Within r²SCAN, CuBa2Ge3 [Fmmm] is found to have a Re εr at 633 nm wavelength of 6.6 and a dielectric loss factor ε″ at 633 nm wavelength of 15. MgLa2Ba [P4mm] was studied in r²SCAN, where its interband imaginary permittivity ε″ at 3 eV equals 6.1 and its interband imaginary permittivity ε″ at 5 eV equals 2.5. Within r²SCAN, RuTiSi [Ima2] is found to have a small-sphere absorption in water over the 400–700 nm range of 9.0 μm²/μm³ and a small-sphere absorption in water over the 700–1350 nm range of 3.2 μm²/μm³. Mn11Cu7O24 [P1] was studied in r2SCAN+U, where its calculated band gap Eg of the nonmetallic spin channel equals 2.00 eV. Within r²SCAN, AlBaLiF6 [P21/c] is found to have a 44 component of the elastic stiffness tensor in Voigt notation of 29.9 GPa, a 55 component of the elastic stiffness tensor in Voigt notation of 35.3 GPa, a 66 component of the elastic stiffness tensor in Voigt notation of 29.5 GPa, a 15 component of the elastic stiffness tensor in Voigt notation of -0.5 GPa, a 25 component of the elastic stiffness tensor in Voigt notation of 3.7 GPa and a 35 component of the elastic stiffness tensor in Voigt notation of -8.7 GPa. Within r²SCAN, MnCuBaSe3 [P21/m] is found to have a Cu local moment of -0.08 μB and a Mn local moment of 4.02 μB. Within r2SCAN+rVV10, Ag3CaBa2Sb4 [P-4m2] is found to have an interband imaginary permittivity ε″ at 3 eV of 14 and an interband imaginary permittivity ε″ at 5 eV of 6.1. Within r2SCAN+rVV10, RbCuThS3 [Cmcm] is found to have an energy spacing of the two uppermost valence bands of 0.00 eV. Within r²SCAN, Al12Ru4U3 [P63/mmc] is found to have a volume per atom of 17 Å^3/atom. Au3As [Pmmn] was studied in r²SCAN, where its density of states at the Fermi level with spin-orbit coupling equals 0.24 per eV per atom. Mn3FeP4O16 [Pm] was studied in r2SCAN+U, where its E_f equals -2.3 eV per atom. Within r2SCAN+rVV10 shifted to the HSE06 gap, C7H11ClCuN2O [P-1] is found to have a direct optical absorption onset E_onset at 1 μm⁻¹ of 3.88 eV, a calculated onset–gap separation (E_onset − E_gap) of 0.03 eV, a direct optical absorption onset E_onset at 10 μm⁻¹ of 3.88 eV, a direct absorption coefficient at 589 nm of 0.00 per μm and a theoretical maximum power conversion efficiency of a 0.5 μm thick solar cell from direct absorption of 0.1 %. UTeO6 [P21/c] was studied in r²SCAN, where its calculated smallest direct gap equals 1.98 eV and its calculated band gap in the presence of spin-orbit coupling equals 1.73 eV. Within r2SCAN+rVV10, NaKCs2Te2 [Ibam] is found to have a volume per atom of 43 Å^3/atom. Within r²SCAN, Ir2Ni5Cr [Pbam] is found to have a ⟨V_Bader⟩(Cr) of 9.6 Å^3, a ⟨V_Bader⟩(Ni) of 10.7 Å^3 and a ⟨V_Bader⟩(Ir) of 16.2 Å^3. Sc3AuC [Pm-3m] was studied in r²SCAN, where its mean Bader effective charge QB of Sc equals 1.62 e, its mean Bader effective charge QB of Au equals -2.53 e and its mean Bader effective charge QB of C equals -2.32 e.